TiNi2Ag [Fm-3m]
functional: PBEsol
electronic density of states near the Fermi level (within about 0.2 eV): 0.938 states/eV per atom
mean Fermi speed: 3.396 10⁵ m/s

TiZrC2 [P4/mmm], on the lattice of TiTaC2
functional: r²SCAN
electronic density of states near the Fermi level (within about 0.2 eV): 0.131 states/eV per atom
G_VRH: 216.9 GPa
aggregate Young's modulus Y (VRH): 536.4 GPa
elastic tensor component C11: 611.9 GPa
elastic tensor component C12: 245.7 GPa
elastic tensor component C13: 156.0 GPa

rock-salt AlP [Fm-3m]
functional: RPBE
electronic density of states near the Fermi level (within about 0.2 eV): 0.331 states/eV per atom
mean Fermi speed: 6.411 10⁵ m/s

MgAgAs-type ErNiSb
functional: PBEsol
remark: doubtful
electronic density of states near the Fermi level (within about 0.2 eV): 1.610 states/eV per atom
spin polarization near the Fermi level: -82.61 %

Hf1 N2 V1 [P-6m2]
functional: PW91
electronic density of states near the Fermi level (within about 0.2 eV): 0.464 states/eV per atom

Hf1 N3 Nb1 V1 [Imm2]
functional: PBEsol
electronic density of states near the Fermi level (within about 0.2 eV): 0.430 states/eV per atom

β-NiMn
functional: LDA
electronic density of states near the Fermi level (within about 0.2 eV): 1.084 states/eV per atom
spin polarization near the Fermi level: -32.79 %
largest single-site spin moment (m_max): 3.208 Bohr magnetons

Co3 Fe3 Ni2 [Pmmm], at p = 6 GPa
functional: PBEsol
electronic density of states near the Fermi level (within about 0.2 eV): 1.016 states/eV per atom
spin polarization near the Fermi level: -33.09 %
largest single-site spin moment (m_max): 2.486 Bohr magnetons

cadmium monoantimonide [P4/mmm]
functional: PBEsol
electronic density of states near the Fermi level (within about 0.2 eV): 0.469 states/eV per atom

HfRu2N3 [P-3m1]
functional: AM05
electronic density of states near the Fermi level (within about 0.2 eV): 0.597 states/eV per atom

B2NP [P-3m1]
functional: LDA
electronic density of states near the Fermi level (within about 0.2 eV): 0.278 states/eV per atom
mean Fermi speed: 9.936 10⁵ m/s

C1 Nb1 Si1 Ta1 [R3m]
functional: PBEsol
electronic density of states near the Fermi level (within about 0.2 eV): 0.667 states/eV per atom
mean Fermi speed: 5.086 10⁵ m/s

Ge1 Ni2 Pd2 Si3 [Pm]
functional: LDA
electronic density of states near the Fermi level (within about 0.2 eV): 0.298 states/eV per atom

CuZn4As3 [P-6m2]
functional: rSCAN
electronic density of states near the Fermi level (within about 0.2 eV): 0.245 states/eV per atom

Cu2 F1 P1 [R-3m], at p = 4 GPa
functional: LDA
electronic density of states near the Fermi level (within about 0.2 eV): 0.304 states/eV per atom
mean Fermi speed: 6.290 10⁵ m/s

Co1 Pd1 Si2 [P2₁/m]
functional: PBE
remark: doubtful: the k-mesh, or the interpolation on it, may be too coarse
electronic density of states near the Fermi level (within about 0.2 eV): 0.317 states/eV per atom

Hf1 Sn1 Te4 [P4/mmm], at p = 1 GPa
functional: PBEsol
electronic density of states near the Fermi level (within about 0.2 eV): 0.621 states/eV per atom

Fe3Co2Mn [P4/mmm], -3% biaxial strain in the (001) plane
functional: LAK
electronic density of states near the Fermi level (within about 0.2 eV): 0.360 states/eV per atom
spin polarization near the Fermi level: -16.81 %
largest single-site spin moment (m_max): 3.034 Bohr magnetons

As1 Ga1 In1 N1 [R3m]
functional: MS2
electronic density of states near the Fermi level (within about 0.2 eV): 0.302 states/eV per atom

Ba2HfZrTe6 [P-3m1], at 2 GPa
functional: PBE
electronic density of states near the Fermi level (within about 0.2 eV): 0.381 states/eV per atom

Ga3AlN3P [P3m1]
functional: PBE
electronic density of states near the Fermi level (within about 0.2 eV): 0.053 states/eV per atom

rock-salt yttrium monosulphide [Fm-3m]
functional: PBEsol
electronic density of states near the Fermi level (within about 0.2 eV): 0.437 states/eV per atom
mean Fermi speed: 9.024 10⁵ m/s
melting point: 2553 K
experiment: melting point 2038 °C

In1 Nb1 S2 Se2 [Pm], +0.75% axial strain in the [001] direction
functional: PBE+D3(BJ)
electronic density of states near the Fermi level (within about 0.2 eV): 0.249 states/eV per atom
E_strained − E_unstrained: 0.210 meV atom⁻¹
σ (uniaxial, tension positive): 0.435 GPa

indium(I) oxide [Pn-3m]
functional: WC
electronic density of states near the Fermi level (within about 0.2 eV): 0.547 states/eV per atom